DFT results

r²SCAN+rVV10 gives Tl2PbUSe4 [P2/m, monoclinic] a field gradient Vzz (Pb) of 2.55 ×10²¹ V/m² and a field gradient's asymmetry (Pb) of 0.08.

DFT (r2SCAN) gives EuMnOsP2 [I-4m2, tetragonal] a field gradient Vzz (Eu) of -5.08 ×10²¹ V/m², a field gradient's asymmetry (Eu) of 0.31, a quadrupole coupling size (Eu) of 111 MHz, a highest NQR line (Eu) of 32.7 MHz, a field gradient Vzz (Mn) of 3.19 ×10²¹ V/m² and a field gradient's asymmetry (Mn) of 0.19.

DFT (r2SCAN) gives TiSbS2 [R-3m] a field gradient Vzz (Ti) of -3.01 ×10²¹ V/m², a field gradient's asymmetry (Ti) of 0.00, a quadrupole coupling size (Ti) of 18.0 MHz, a highest NQR line (Ti) of 3.86 MHz, a field gradient Vzz (Sb) of 25.8 ×10²¹ V/m² and a field gradient's asymmetry (Sb) of 0.00.

DFT (r2SCAN) predicts that Sc4P3 [I-43d, cubic] has a field gradient Vzz (Sc) of -0.41 ×10²¹ V/m², a field gradient's asymmetry (Sc) of 0.00, a quadrupole coupling size (Sc) of 2.17 MHz, a highest NQR line (Sc) of 0.465 MHz, a field gradient Vzz (P) of 3.05 ×10²¹ V/m² and a field gradient's asymmetry (P) of 0.00.

DFT (r2SCAN) predicts that Ti4C2P [Cmcm, orthorhombic] has a field gradient Vzz (C) of -0.69 ×10²¹ V/m², a field gradient's asymmetry (C) of 0.47, a field gradient Vzz (P) of -2.65 ×10²¹ V/m² and a field gradient's asymmetry (P) of 0.91.

DFT (r2SCAN) predicts that YMn2Ge2 [I4/mmm] has a field gradient Vzz (Ge) of 9.17 ×10²¹ V/m², a field gradient's asymmetry (Ge) of 0.00, a quadrupole coupling size (Ge) of 43.4 MHz and a highest NQR line (Ge) of 7.24 MHz.

DFT (r2SCAN) predicts that Ti6Rh7Al16 [Fm-3m, cubic] has a field gradient Vzz (Ti) of 3.87 ×10²¹ V/m², a field gradient's asymmetry (Ti) of 0.00, a quadrupole coupling size (Ti) of 23.1 MHz and a highest NQR line (Ti) of 4.95 MHz.

r²SCAN+rVV10 gives C4H7I2NS2 [Cc, monoclinic] a field gradient Vzz (N) of -7.19 ×10²¹ V/m², a field gradient's asymmetry (N) of 0.12, a quadrupole coupling size (N) of 3.55 MHz and a highest NQR line (N) of 2.77 MHz.

DFT (r2SCAN) gives GdVO4 [P4/nbm] a field gradient Vzz (Gd) of 12.3 ×10²¹ V/m², a field gradient's asymmetry (Gd) of 0.00, a quadrupole coupling size (Gd) of 378 MHz, a highest NQR line (Gd) of 189 MHz, a field gradient Vzz (V) of -7.38 ×10²¹ V/m² and a field gradient's asymmetry (V) of 0.00.

r²SCAN+rVV10 predicts that C16H16BFeP [P-1, triclinic] has a field gradient Vzz (P) of -9.91 ×10²¹ V/m² and a field gradient's asymmetry (P) of 0.22.

r²SCAN+rVV10 gives SrIn2Te2Se2 [Cccm, orthorhombic] a field gradient Vzz (Sr) of -3.19 ×10²¹ V/m², a field gradient's asymmetry (Sr) of 0.16, a quadrupole coupling size (Sr) of 23.5 MHz, a highest NQR line (Sr) of 3.91 MHz, a field gradient Vzz (In) of -4.49 ×10²¹ V/m² and a field gradient's asymmetry (In) of 0.84.

DFT (r2SCAN) predicts that Tl2Zn3RhF12 [C2/m, monoclinic] has a field gradient Vzz (Tl) of 8.92 ×10²¹ V/m², a field gradient's asymmetry (Tl) of 0.04, a field gradient Vzz (Rh) of -25.5 ×10²¹ V/m² and a field gradient's asymmetry (Rh) of 0.18.